DFT results

rhombohedral Sr₄N₂ClF (space group R-3m) by DFT-r2SCAN => distance to the next valence band 0.00 eV
monoclinic Hf₂MnRb₂Se₆ (space group C2/m) by r²SCAN+rVV10 => net moment 0.0 μB/atom
orthorhombic VBiPb₂O₆ (space group Pnma) by DFT-r2SCAN => mean Bader charge (Pb) 1.41 e, mean Bader charge (Bi) 1.95 e, mean Bader charge (V) 2.22 e, mean Bader charge (O) -1.17 e
rhombohedral Al₂Cu₃ (space group R-3m) by DFT-r2SCAN => resistivity times mean free path along worst axis 13.3 ×10⁻¹⁶ Ω m²